Simulation summary

ZrO2 in space group Pca2₁ (No. 29), (001) layer biaxially strained by +2% by r2SCAN+rVV10 -> average transverse effective charge Z*_T of Zr 5.37 e, average transverse effective charge Z*_T of O -2.69 e